Simulation summary

Crystal & Space group & Case & Theory & Remark & Result \\
\hline
OH/H-terminated Si(100)-(2×1) (one of each per dimer, all OH on the same side of the dimer row) & - & surface Si atom (bonded to O and 2 Si, and to F of the adsorbate; 1.3 Å below the adsorbate-free surface's top heavy atom) beside reacted NF3 (split into N (on Si) and 3 × F (on Si)), 0.85 nm⁻² coverage & r2SCAN ΔSCF on r2SCAN+rVV10 geometries & other products may be lower & core-level Si 2p3/2 binding energy (from the vacuum level of the adsorbate-free surface, calibrated to one measured line) 106.12 eV; core-level Si 2p3/2 binding-energy shift (relative to the substrate's own line) 2.55 eV; initial-state part of the Si 2p3/2 shift (relative to the substrate's own line) 1.82 eV; final-state (screening) part of the Si 2p3/2 shift (relative to the substrate's own line) 0.73 eV \\
non-crystalline Ga-Zn oxide of metal composition Ga:Zn = 5:1 & - & Ga atom (bonded to 4 O; to 5 O without the defect; 3.70 Å from the defect) at interstitial H (charge -1; as a hydroxyl; nearest metals Zn at 2.4 Å, Ga at 2.4 Å, Ga at 2.9 Å, Ga at 3.1 Å and Ga at 3.6 Å) & HSE06 on r2SCAN geometries & such values missed their lab check; a learned potential made the glass; metals trap two of the electrons, and in HSE06 such forms are almost never as stable as charge +1; includes a lasting rearrangement of the glass & quadrupole coupling C_Q of ⁷¹Ga -19.7 MHz \\
the reaction CH3CHCH2N(CH3)CH3* → CH3CCH2N(CH3)CH3* + H* on Ni/Si-terminated NiSi(111) & - & - & r2SCAN+rVV10//rev-vdW-DF2 & not checked against measurements & reaction energy (each species adsorbed separately) -0.28 eV \\
the gas-phase dissociative electron attachment e⁻ + ZnCl(OH) → Zn(OH)⁻ + Cl & - & - & r2SCAN-D4//ωB97X-D3(BJ) & not checked against measurements & thermochemical threshold energy at 0 K 2.98 eV \\
AlNi & Pm$\bar{3}$m & Co on Ni's site at the antiphase boundary on (112), R = 1/2[11$\bar{1}$] & RPBE on r2SCAN geometries & not checked against measurements; this method finds another magnetic state & segregation energy (on the site nearest the fault plane, negative if bound) 0.214 eV; segregation energy (on the lowest site near the fault, negative if bound) -0.032 eV \\
MoO$_{2}$(C$_{2}$H$_{4}$)Br on Mo(110) & - & - & rev-vdW-DF2 & this method missed its lab check & formation energy (against Mo(s), HBr(g), CH4(g), H2O(g) and H2(g)) -3.19 eV \\
orthorhombic Pca2_1 Hf$_{0.5}$Zr$_{0.5}$O$_{2}$:Y (6.25% of cation sites) with compensating vacancies on 1.56% and additional uncompensated vacancies on 1.56% of the O sites & - & fully relaxed Hf$_{15}$Zr$_{15}$Y$_{2}$O$_{62}$ supercell, one special quasi-random structure & r2SCAN & not checked against measurements & calculated band gap (counting any defect levels) 1.44 eV \\
nitrogen ad-atom on a single freestanding sheet of 2H-phase WS$_{2}$ & - & - & rev-vdW-DF2 & - & most stable charge with Fermi level in mid gap 0.00 e \\